DFT results

| Formula | Space group | System | Theory | Remark | Result |
|---|---|---|---|---|---|
| Ge2Si | P-3m1, trigonal | under biaxial strain of +0.75% in the (0001) plane | PBEsol on HSE06 bands + SOC | doubtful | electron mobility at 300 K (mean over directions) 709.2 cm²/(V s); electron mobility at 300 K (in the strained plane, on average) 776.1 cm²/(V s); hole mobility at 300 K (mean over directions) 1723 cm²/(V s); hole mobility at 300 K (in the strained plane, on average) 1912 cm²/(V s); hole mobility at 300 K (normal to the strained plane) 1344 cm²/(V s) |
| B3 beryllium selenide | - | [001]–[110] shear strain: +3.38% | PBEsol on HSE06 bands + SOC | - | electron mobility at 300 K (mean over directions) 462.0 cm²/(V s); hole mobility at 300 K (mean over directions) 349.1 cm²/(V s) |